{"compound": "ordered Ba0.5Ca0.5CuAs0.5P0.5", "space_group": "No. 12", "method": "r2SCAN meta-GGA", "mean Cu-site bond distance (CN = 3) [Å]": 2.409}